Calculated properties

NbMnB$_{2}$ [Amm2], (010) facet, thickness t = 4.8 Å by PBE => average nearest-neighbour interatomic distance 1.988 Å, slab thickness between the outermost nuclei 3.138 Å, minimum interatomic distance 1.700 Å